r2SCAN run on α2-AlTi3 finished: ω_log (r2SCAN) = 22.8 meV, r2SCAN-calculated λ × mean-squared phonon energy = 144 meV²